Simulation summary

## HF₂⁻-induced Ge–Ge cleavage of GeH₂(GeH₃)-GeH₃ in water (cluster model for Ge), 3 further explicit waters, etchant at 1 mol/L, direct path with no adduct
ωB97M-V/SMD//B3LYP-D4 results
remark: this method missed its lab check; a lower path may exist; ωB97M-V's barriers for Ge and SiGe are far above those from measured etch rates
gas-phase electronic contribution to ΔG‡ at 25 °C: 55.6 kJ/mol
continuum solvation term of the activation Gibbs energy ΔG‡ at 25 °C: 46.6 kJ/mol
zero-point component ΔE_ZPE of the Gibbs activation energy at 25 °C: -0.7 kJ/mol
thermal enthalpy correction to ΔG‡ (excluding ZPE) at 25 °C: 7.4 kJ/mol
activation entropy term −TΔS‡ at 25 °C: 36.9 kJ/mol

## aqueous cleavage of the Ge-F bond of [GeF5-F]²⁻ by acid hydrolysis with H3O⁺, 3 further explicit waters, etchant at 1 mol/L, dissociative path
ωB97M-V/SMD//B3LYP-D4 results
remark: this method missed its lab check
gas-phase electronic contribution to ΔG‡ at 25 °C: -923.4 kJ/mol
continuum solvation term of the activation Gibbs energy ΔG‡ at 25 °C: 933.5 kJ/mol
zero-point component ΔE_ZPE of the Gibbs activation energy at 25 °C: 4.3 kJ/mol
thermal enthalpy correction to ΔG‡ (excluding ZPE) at 25 °C: -1.3 kJ/mol
activation entropy term −TΔS‡ at 25 °C: 54.3 kJ/mol

## Si–O bond scission in aqueous Si(OH)F₂-OSiH₃, a molecular model of SiO₂, by H2O with the aid of HF, 3 further explicit waters, etchant at 1 mol/L, associative path
ωB97M-V/SMD//B3LYP-D4 results
remark: this method missed its lab check
gas-phase electronic contribution to ΔG‡ at 25 °C: -11.6 kJ/mol
continuum solvation term of the activation Gibbs energy ΔG‡ at 25 °C: -3.2 kJ/mol
zero-point component ΔE_ZPE of the Gibbs activation energy at 25 °C: 9.8 kJ/mol
thermal enthalpy correction to ΔG‡ (excluding ZPE) at 25 °C: -2.8 kJ/mol
activation entropy term −TΔS‡ at 25 °C: 59.5 kJ/mol

## the aqueous cleavage of the Si-N bond of Si(OSiH3)2(NH2)-NHSiH3 (a cluster model of silicon oxynitride) by HF, 3 further explicit waters, etchant at 1 mol/L, associative path
ωB97M-V/SMD//B3LYP-D4 results
remark: this method missed its lab check; probably overstates the barrier, as another protonated group would leave first; ωB97M-V's Si-N barriers are far below those from measured etch rates
gas-phase electronic contribution to ΔG‡ at 25 °C: 39.4 kJ/mol
continuum solvation term of the activation Gibbs energy ΔG‡ at 25 °C: 28.7 kJ/mol
zero-point component ΔE_ZPE of the Gibbs activation energy at 25 °C: -16.0 kJ/mol
thermal enthalpy correction to ΔG‡ (excluding ZPE) at 25 °C: -4.1 kJ/mol
activation entropy term −TΔS‡ at 25 °C: 8.6 kJ/mol

## the aqueous cleavage of the Ge-O bond of Ge(OH)2F-OSiH3 (a cluster model of SiGe's oxide) by F⁻, 3 further explicit waters, etchant at 1 mol/L, associative path
ωB97M-V/SMD//B3LYP-D4 results
remark: this method missed its lab check
gas-phase electronic contribution to ΔG‡ at 25 °C: 94.2 kJ/mol
continuum solvation term of the activation Gibbs energy ΔG‡ at 25 °C: -36.2 kJ/mol
zero-point component ΔE_ZPE of the Gibbs activation energy at 25 °C: -9.9 kJ/mol
thermal enthalpy correction to ΔG‡ (excluding ZPE) at 25 °C: -5.3 kJ/mol
activation entropy term −TΔS‡ at 25 °C: 12.7 kJ/mol

## the aqueous cleavage of the Ge-O bond of GeH3-OH by F⁻, 3 further explicit waters, etchant at 1 mol/L, associative path
ωB97M-V/SMD//B3LYP-D4 results
remark: this method missed its lab check; rough, as its top isn't a saddle
gas-phase electronic contribution to ΔG‡ at 25 °C: 5.8 kJ/mol
continuum solvation term of the activation Gibbs energy ΔG‡ at 25 °C: 31.2 kJ/mol
zero-point component ΔE_ZPE of the Gibbs activation energy at 25 °C: 1.2 kJ/mol
thermal enthalpy correction to ΔG‡ (excluding ZPE) at 25 °C: -0.2 kJ/mol
activation entropy term −TΔS‡ at 25 °C: 47.0 kJ/mol

## Si-O bond breaking by H₂PO₄⁻(aq) in SiO₂ modeled as a Si(OH)₂F-OSi(OH)₃ cluster, 3 further explicit waters, etchant at 1 mol/L, associative path
ωB97M-V/SMD//B3LYP-D4 results
remark: this method missed its lab check
gas-phase electronic contribution to ΔG‡ at 25 °C: 146.7 kJ/mol
continuum solvation term of the activation Gibbs energy ΔG‡ at 25 °C: -92.0 kJ/mol
zero-point component ΔE_ZPE of the Gibbs activation energy at 25 °C: -6.3 kJ/mol
thermal enthalpy correction to ΔG‡ (excluding ZPE) at 25 °C: -1.4 kJ/mol
activation entropy term −TΔS‡ at 25 °C: 3.3 kJ/mol

## HF-induced splitting of Si(NH₂)₃-N(CH₃)₂ (SiCN model cluster) at its Si–N bond with H₃O⁺ as co-reactant under aqueous conditions, 3 further explicit waters, etchant at 1 mol/L, its parts already together, associative path
ωB97M-V/SMD//B3LYP-D4 results
remark: this method missed its lab check; probably overstates the barrier, as another protonated group would leave first; ωB97M-V's Si-N barriers are far below those from measured etch rates
gas-phase electronic contribution to ΔG‡ at 25 °C: 20.2 kJ/mol
continuum solvation term of the activation Gibbs energy ΔG‡ at 25 °C: 49.3 kJ/mol
zero-point component ΔE_ZPE of the Gibbs activation energy at 25 °C: -17.4 kJ/mol
thermal enthalpy correction to ΔG‡ (excluding ZPE) at 25 °C: 4.6 kJ/mol
activation entropy term −TΔS‡ at 25 °C: -11.6 kJ/mol

## the aqueous cleavage of the Si-N bond of Si(NH2)2(OH)-NHSiH3 (a cluster model of silicon nitride) by HF with HCl, 3 further explicit waters, etchant at 1 mol/L, its parts already together, associative path
ωB97M-V/SMD//B3LYP-D4 results
remark: this method missed its lab check; probably overstates the barrier, as another protonated group would leave first; ωB97M-V's Si-N barriers are far below those from measured etch rates
gas-phase electronic contribution to ΔG‡ at 25 °C: 55.9 kJ/mol
continuum solvation term of the activation Gibbs energy ΔG‡ at 25 °C: -14.8 kJ/mol
zero-point component ΔE_ZPE of the Gibbs activation energy at 25 °C: -5.5 kJ/mol
thermal enthalpy correction to ΔG‡ (excluding ZPE) at 25 °C: -8.0 kJ/mol
activation entropy term −TΔS‡ at 25 °C: 17.6 kJ/mol

## aqueous cleavage of the B-O bond of [B(OH)3-OSiH3]⁻ (a cluster model of borosilicate glass) by F⁻, 3 further explicit waters, etchant at 1 mol/L, dissociative path
ωB97M-V/SMD//B3LYP-D4 results
remark: this method missed its lab check; continuum solvation is poor at so high a charge
gas-phase electronic contribution to ΔG‡ at 25 °C: 206.8 kJ/mol
continuum solvation term of the activation Gibbs energy ΔG‡ at 25 °C: -218.9 kJ/mol
zero-point component ΔE_ZPE of the Gibbs activation energy at 25 °C: 13.5 kJ/mol
thermal enthalpy correction to ΔG‡ (excluding ZPE) at 25 °C: -5.3 kJ/mol
activation entropy term −TΔS‡ at 25 °C: 64.8 kJ/mol

## aqueous cleavage of the Si-F bond of Si(OSiH3)3-F (a cluster model of fluorinated SiO2) by acid hydrolysis with H3O⁺, 3 further explicit waters, etchant at 1 mol/L, associative path
ωB97M-V/SMD//B3LYP-D4 results
remark: this method missed its lab check; probably too high, as the hydronium must stay beside the bond
gas-phase electronic contribution to ΔG‡ at 25 °C: 31.1 kJ/mol
continuum solvation term of the activation Gibbs energy ΔG‡ at 25 °C: 10.0 kJ/mol
zero-point component ΔE_ZPE of the Gibbs activation energy at 25 °C: 3.1 kJ/mol
thermal enthalpy correction to ΔG‡ (excluding ZPE) at 25 °C: -5.7 kJ/mol
activation entropy term −TΔS‡ at 25 °C: 70.1 kJ/mol

## Si–C bond oxidation by H₂SO₅ in aqueous solution for the Si(OSiH₃)₃-CH₃ cluster model of low-k organosilicate glass, 3 further explicit waters, etchant at 1 mol/L, its parts already together, multistep oxidation
ωB97M-V/SMD//B3LYP-D4 results
remark: this method missed its lab check; probably too high, as this functional overestimates saddles with a long O-O bond
gas-phase electronic contribution to ΔG‡ at 25 °C: 26.1 kJ/mol
continuum solvation term of the activation Gibbs energy ΔG‡ at 25 °C: 82.1 kJ/mol
zero-point component ΔE_ZPE of the Gibbs activation energy at 25 °C: 2.4 kJ/mol
thermal enthalpy correction to ΔG‡ (excluding ZPE) at 25 °C: -3.1 kJ/mol
activation entropy term −TΔS‡ at 25 °C: 65.8 kJ/mol

## aqueous-phase Si–Si bond scission by water (aided by H₃PO₄) in the Si(SiH₃)F₂-SiH₃ cluster model of Si, 3 further explicit waters, etchant at 1 mol/L, associative path
ωB97M-V/SMD//B3LYP-D4 results
remark: this method missed its lab check
gas-phase electronic contribution to ΔG‡ at 25 °C: 35.3 kJ/mol
continuum solvation term of the activation Gibbs energy ΔG‡ at 25 °C: 1.2 kJ/mol
zero-point component ΔE_ZPE of the Gibbs activation energy at 25 °C: -6.0 kJ/mol
thermal enthalpy correction to ΔG‡ (excluding ZPE) at 25 °C: -0.5 kJ/mol
activation entropy term −TΔS‡ at 25 °C: 55.2 kJ/mol

## the aqueous cleavage of the Al-O bond of AlF2(H2O)-OAl(OH)2(H2O) (a cluster model of Al2O3) by F⁻, 3 further explicit waters, etchant at 1 mol/L, a path on which the metal first binds the new group
ωB97M-V/SMD//B3LYP-D4 results
remark: this method missed its lab check; the metal has fewer neighbors than in many solids, so may react far more easily than its film; the metal may hold too few waters; ωB97M-V's barriers on metals are below measured ones; forms with a further bridge, which can be much lower, were left out
gas-phase electronic contribution to ΔG‡ at 25 °C: -23.1 kJ/mol
continuum solvation term of the activation Gibbs energy ΔG‡ at 25 °C: 59.7 kJ/mol
zero-point component ΔE_ZPE of the Gibbs activation energy at 25 °C: -1.0 kJ/mol
thermal enthalpy correction to ΔG‡ (excluding ZPE) at 25 °C: -3.2 kJ/mol
activation entropy term −TΔS‡ at 25 °C: 6.1 kJ/mol

## aqueous acid attack by H₃O⁺ on cluster-modeled In₂O₃ (InF₂(H₂O)-OIn(OH)₂(H₂O)) with hydrolytic In-O bond rupture, 3 further explicit waters, etchant at 1 mol/L, hydrolysis
ωB97M-V/SMD//B3LYP-D4 results
remark: this method missed its lab check; the metal has fewer neighbors than in many solids, so may react far more easily than its film; the metal may hold too few waters; ωB97M-V's barriers on metals are below measured ones; forms with a further bridge, which can be much lower, were left out
gas-phase electronic contribution to ΔG‡ at 25 °C: 73.7 kJ/mol
continuum solvation term of the activation Gibbs energy ΔG‡ at 25 °C: -22.6 kJ/mol
zero-point component ΔE_ZPE of the Gibbs activation energy at 25 °C: -1.1 kJ/mol
thermal enthalpy correction to ΔG‡ (excluding ZPE) at 25 °C: -3.9 kJ/mol
activation entropy term −TΔS‡ at 25 °C: 7.2 kJ/mol

## Si–O bond cleavage in Si(OSiH₃)(OH)₂-OSiH₃ (a cluster model of SiO₂) by HF in aqueous solution, no further explicit waters, etchant at 1 mol/L, associative path
ωB97M-V/SMD//B3LYP-D4 results
remark: this method missed its lab check
gas-phase electronic contribution to ΔG‡ at 25 °C: 63.6 kJ/mol
continuum solvation term of the activation Gibbs energy ΔG‡ at 25 °C: -13.6 kJ/mol
zero-point component ΔE_ZPE of the Gibbs activation energy at 25 °C: 11.7 kJ/mol
thermal enthalpy correction to ΔG‡ (excluding ZPE) at 25 °C: -5.4 kJ/mol
activation entropy term −TΔS‡ at 25 °C: 42.3 kJ/mol